Computed values

According to LDA, rhombohedral LaAlO3 [R-3c] (+3% biaxial strain in the (0001) plane, other dimensions held) has an electron effective mass of 1.08 m_0.
According to PET-OMat-S+D3(BJ) (machine-learned potential), Ba2ZrPbO6 [P4/mmm] (-1% uniaxial strain along [110]) has a volume per atom of 15.4 A^3/atom.
According to SCAN, tetragonal Al2AsSb [P-4m2] has a directional harmonic mean hole mass ⟨1/mh*⟩⁻¹ of 0.212 m_0.
At the vdW-DF-cx level, monoclinic Pt8GeSi7 [Pm] (ε_biax = -1.2% in the (001) plane) shows a DOS near EF (about ±0.4 eV) of 0.252 states/eV per atom.